First-principles data

Compound & Symmetry & Case & Method & Remark & ΔE$_{sub}$ [eV] \\
\hline
Cd$_3$S$_2$Se & Fdd2 & Cl on the Se site, sublattice concentration 1/4 & HSE06 hybrid DFT & doubtful: it includes the strain energy of another functional's geometry & 0.83 \\
TaTi$_5$O$_{12}$ & C2/m & S on the O site (site 2 of 5), sublattice concentration 1/24 & BEEF-vdW & doubtful: it includes the strain energy of another functional's geometry & 4.32 \\
CoWP$_2$ & P6$_3$/mmc & Cu on the Co site, sublattice concentration 1/8 & MACE-MPA-0 (machine-learned potential) & - & 1.33 \\
IrNi2 & I4/mmm & Cu substituting for Ni, 1 in 18 & optB86b-vdW & doubtful: it includes the strain energy of another functional's geometry & 0.21 \\